Calculated properties

| Formula | Space group | Case | Theory | Remark | Result |
|---|---|---|---|---|---|
| wurtzite GaN | P63mc | As on N's site next to Zn on Ga's site, charge +1, atom: Ga with 3 N at 1.91 to 1.94 Å and 1 As at 2.30 Å, 2.3 Å from the defect | r2SCAN ΔSCF | such values missed their lab check, which had only other elements; the ground state's spin is unsure | Ga 2p XPS chemical shift relative to the defect-free host 0.36 eV; initial-state contribution to the Ga 2p core-level shift relative to the perfect crystal 0.72 eV; screening contribution to the Ga 2p binding-energy shift with respect to the pristine crystal -0.36 eV |
| amorphous In-Ga oxide (In:Ga = 1:2) | - | Ga atom (with a share of the trapped electrons; neighbours O at 1.90, 1.91 and 1.92 Å; nearest metal In at 2.68 Å; 2.62 Å from the defect) at an O vacancy holding one H (charge -1; as H on metal; the missing O was bonded to 3 Ga; nearest metals Ga at 2.0 Å, Ga at 2.0 Å, Ga at 2.6 Å, In at 3.2 Å and Ga at 3.3 Å) | r2SCAN ΔSCF | not checked against measurements; a learned potential made the glass; metals trap two of the electrons, and in HSE06 such forms are almost never as stable as charge +1; without the cell's charged background, about 0.2 eV higher per unit of positive charge | Ga 2p binding energy relative to the average for gallium in the defect-free film -0.78 eV |
| zinc-blende gallium phosphide | No. 216 | Mg–N defect pair ($\mathrm{Mg_{Ga}}$–$\mathrm{N_{P}}$), charge -1, atom: Ga with 1 N at 2.00 Å and 3 P at 2.38 to 2.42 Å, 2.0 Å from the defect | PBEsol ΔSCF on r2SCAN geometries | such values missed their lab check, which had only other elements; one k-point can split like atoms by about 0.3 eV | Ga 2p XPS chemical shift relative to the defect-free host -0.11 eV |
| Al$_2$O$_3$/GaN(0001) interface | - | Ga atom (bonded to 3 N at 1.93 to 1.97 Å; 1.9 Å from the defect's centre; 1.7 Å into the GaN from the interface at the N face (000-1) of GaN) at an N vacancy (charge +1; 0.9 Å into the GaN from the interface at the N face (000-1) of GaN) in a stack | PBEsol ΔSCF on HSE06 geometries | atoms' shifts narrowly missed their lab check; one small model of the interface; the glass has partly ordered | Ga 2p binding energy shift with respect to the same atom without the defect 0.40 eV; ΔE$_B$^initial(Ga 2p) vs. the same atom without the defect 0.80 eV; screening part of the defect-induced Ga 2p core-level shift (same atom, with vs. without the defect) -0.40 eV |
| amorphous In-Ga-O with In:Ga = 2:1 | - | Ga atom (with a share of the trapped electrons; neighbours O at 1.85, 1.87 and 1.92 Å; nearest metal In at 2.68 Å; 1.71 Å from the defect) at an O vacancy (charge 0; the missing O was bonded to 2 In and 2 Ga; nearest metals In at 1.7 Å, Ga at 1.7 Å, In at 2.1 Å, Ga at 2.9 Å and Ga at 3.6 Å) | HSE06 ΔSCF on r2SCAN geometries | not checked against measurements; a learned potential made the glass; includes a lasting rearrangement of the glass | Ga 2p binding energy relative to the average for gallium in the defect-free film -0.34 eV |
| CuAu-type In$_{0.5}$Ga$_{0.5}$As | - | substitutional Ir on the Ga site, In and Ga in alternate (001) planes (the real alloy is mostly random), charge +2, atom: Ga with 4 As at 2.46 to 2.56 Å, 4.2 Å from the defect | r2SCAN ΔSCF | such values missed their lab check, which had only other elements; one k-point can split like atoms by about 0.3 eV | Ga 2p XPS chemical shift relative to the defect-free host 0.30 eV; initial-state contribution to the Ga 2p core-level shift relative to the perfect crystal 0.37 eV; screening contribution to the Ga 2p binding-energy shift with respect to the pristine crystal -0.07 eV |
| amorphous InGaZnO$_4$ capped with amorphous SiO$_2$ | - | Ga atom (bonded to 4 O at 1.81 to 1.97 Å; 2.7 Å from the defect's centre; 3.0 Å into the amorphous InGaZnO4 from the interface) at an O vacancy with added Cl (charge +1; 2.5 Å into the amorphous InGaZnO4 from the interface) in a stack | HSE06 ΔSCF | atoms' shifts narrowly missed their lab check; one small model of the interface; includes a wider rearrangement of the stack | Ga 2p binding energy shift with respect to the same atom without the defect 0.53 eV |
| amorphous In-Ga-Zn oxide (In:Ga:Zn = 1:2:1) | - | Ga atom (neighbours O at 1.93, 1.94, 1.95 and 2.14 Å; H at 1.59 Å; nearest metal Zn at 2.88 Å; 1.59 Å from the defect) at an O vacancy holding one H (charge -1; as H on metal; the missing O was bonded to 1 In, 1 Ga and 1 Zn; nearest metals In at 1.6 Å, Zn at 1.9 Å, Ga at 2.1 Å, Ga at 3.1 Å and Ga at 3.3 Å) | LAK ΔSCF on r2SCAN geometries | not checked against measurements; a learned potential made the glass; it may ionize in a larger cell; metals trap two of the electrons, and in HSE06 such forms are almost never as stable as charge +1; includes a lasting rearrangement of the glass; without the cell's charged background, about 0.2 eV higher per unit of positive charge | Ga 2p binding energy relative to the average for gallium in the defect-free film 0.08 eV |
| amorphous InGaZnO_x (In/Ga/Zn molar ratio 1/4/1) | - | Ga atom (neighbours O at 1.89, 1.93, 2.02 and 2.05 Å; H at 1.56 Å; nearest metal Ga at 3.01 Å; 1.56 Å from the defect) at interstitial H (charge -1; as H on metal; nearest metals Ga at 1.6 Å, Zn at 2.7 Å, Ga at 3.1 Å, Ga at 3.2 Å and Zn at 3.3 Å) | LAK ΔSCF on r2SCAN geometries | not checked against measurements; a learned potential made the glass; usually not the lowest form at this charge; without the cell's charged background, about 0.2 eV higher per unit of positive charge | Ga 2p binding energy relative to the average for gallium in the defect-free film -0.72 eV |
| non-crystalline InGaZnO$_4$ formed by cooling at 270 kelvin per picosecond | - | Ga atom (neighbours O at 1.88, 1.88, 1.94, 1.96 and 2.10 Å; nearest metal Zn at 2.73 Å; 2.7 Å from the defect) at interstitial H (charge +1; as a hydroxyl; nearest metals Zn at 2.3 Å, Zn at 2.5 Å, Ga at 2.7 Å, Ga at 3.0 Å and In at 3.0 Å) | HSE06 ΔSCF on r2SCAN geometries | not checked against measurements; a learned potential made the glass; without the cell's charged background, about 0.2 eV higher per unit of positive charge | Ga 2p binding energy relative to the average for gallium in the defect-free film 0.49 eV |
| amorphous Ga-Zn-O with Ga:Zn = 5:1 | - | Ga atom (neighbours O at 1.87, 1.87 and 1.95 Å; H at 1.57 Å; nearest metal Ga at 3.01 Å; 1.57 Å from the defect) at an O vacancy holding two H (charge +2; as one H on metal and a hydroxyl; the missing O was bonded to 2 Ga and 1 Zn; nearest metals Ga at 1.8 Å, Ga at 2.1 Å, Zn at 2.5 Å, Ga at 2.9 Å and Ga at 3.1 Å) | HSE06 ΔSCF on r2SCAN geometries | not checked against measurements; a learned potential made the glass; without the cell's charged background, about 0.2 eV higher per unit of positive charge | Ga 2p binding energy relative to the average for gallium in the defect-free film 0.53 eV |
| GaN capped with SiO$_2$ on its polar surfaces | - | Ga atom (bonded to 2 N at 2.14 to 2.17 Å with an angle of 96°; 2.3 Å from the defect's centre; 0.2 Å into the GaN from the interface at the Ga face (0001) of GaN) at an N vacancy (charge -1; 1.3 Å into the GaN from the interface at the Ga face (0001) of GaN) in a stack | PBEsol ΔSCF on HSE06 geometries | atoms' shifts narrowly missed their lab check; one small model of the interface; atoms move off their sites | Ga 2p binding energy shift with respect to the same atom without the defect -1.80 eV; ΔE$_B$^initial(Ga 2p) vs. the same atom without the defect -1.68 eV; screening part of the defect-induced Ga 2p core-level shift (same atom, with vs. without the defect) -0.12 eV |